DFT results

* wolframite-type gallium tantalate (space group P2/c, #13), rhodium replacing tantalum, site fraction 1/4: SCAN+rVV10 net spin magnetic moment per cell 2 μB, maximum spin magnetic moment on a single atom 0.915 μB
* NbCaO4(110) slab (space group P-1, #2), slab thickness = 3.7 Å: r²SCAN γ_surf 0.6 J m⁻²
* TaMo3Se7Te (space group P3m1): rVV10 DOS within ~0.4 eV of EF 0.270 states/eV per atom
* BaSrNi2Zn2Ge4 (space group C222): HSE06 formation energy -0.4 eV per atom